{"compound": "isolated Al⁰–Mo⁰ atom pair", "system": "lowest electronic state found, relative to the separate atoms", "method": "scalar-relativistic MP2", "remark": "not checked against measurements", "interaction potential at an internuclear distance of 1.3 Å [eV]": 27.68, "interaction potential at an internuclear distance of 1.4 Å [eV]": 17.59, "interaction potential at an internuclear distance of 1.5 Å [eV]": 11.17, "interaction potential at an internuclear distance of 1.6 Å [eV]": 7.117, "interaction potential at an internuclear distance of 1.8 Å [eV]": 2.969, "interaction potential at an internuclear distance of 2 Å [eV]": 0.885}